| Compound | Space group | Case | Method | Remark | Result |
|---|---|---|---|---|---|
| MoPtSi | Pnma | - | r²SCAN | - | volume 14 Å³ per atom |
| MnAsTe2 | P-3m1 | 3 + 3 superlattice | GGA-PBEsol | - | volume 23 Å³ per atom |
| GdInO<sub>3</sub> | P3m1, no. 156 | (1+1) SL | GGA-PBEsol | - | calculated band gap 1.6 eV |
| Mn<sub>4</sub>Fe<sub>2</sub>Pb<sub>3</sub>Ge<sub>3</sub> | Pmma, no. 51 | (2+2) SL | HSE | - | density of states within about 0.4 eV of the Fermi level 0.347 states/eV per atom; spin polarisation near the Fermi level 1.16 %; largest spin moment on one atom 3.754 μB |
| Pd<sub>2</sub>In<sub>3</sub>Ga | Pn-3m, no. 224 | - | r²SCAN | - | density 8.320 g/cm³; mean distance to the nearest neighbour 2.729 Å; lattice constant a 6.302 Å; mean distance from Pd to its 8 nearest neighbours 2.729 Å |
| TiSeS | Imma, no. 74 | (1+1) SL | r²SCAN | - | reflectance at 589 nm 36.46 %; refractive index at 589 nm 2.514; extinction coefficient at 589 nm 1.865; refractive index at 193 nm 0.943; extinction coefficient at 193 nm 1.524 |
| Mg2TiNb2In | Amm2 | 1 + 1 superlattice | v2-sregTM | - | density of states within about 0.4 eV of the Fermi level 0.948 states/eV per atom |
| InSb<sub>2</sub>Te<sub>4</sub> | - | sheet, bilayer, parallel stacking, Te over Te | LDA | - | work function 4.6 eV |
| Th<sub>2</sub>CuAgAsPO<sub>2</sub> | Pmm2, no. 25 | (1+1) SL | SevenNet-l3i5 (machine-learned potential) | - | formation energy -1.9 eV per atom |
| TiVN<sub>2</sub> | R-3m, no. 166 | (1+1) SL | LDA | - | calculated band gap 0.0 eV |
| Pt<sub>2</sub>Pd<sub>2</sub>Ni<sub>2</sub>AlGa | Pmmm, no. 47 | (1+1) SL | HISS | - | density of states within about 0.4 eV of the Fermi level 0.175 states/eV per atom; spin polarisation near the Fermi level -7.98 %; largest spin moment on one atom 0.931 μB |
| BaSrCaMg | P4mm | 1 + 1 superlattice | OFR2 | - | calculated band gap 0.0 eV |
| FeCoNi2 | P4/mmm | - | r²SCAN | - | volume 11 Å³ per atom |
| Sc<sub>4</sub>RuCo | I422, no. 97 | - | rVV10 | doubtful: it includes the strain energy of another functional's geometry | formation energy -0.3 eV per atom |
| Ni3Pd3Sn2 | Pmm2 | 1 + 1 superlattice | r²SCAN | - | volume 14 Å³ per atom |
| VCrPt<sub>2</sub> | P4/mmm, no. 123 | (1+1) SL | optB86b-vdW | - | density of states within about 0.4 eV of the Fermi level 1.072 states/eV per atom; spin polarisation near the Fermi level 15.44 %; largest spin moment on one atom 0.590 μB |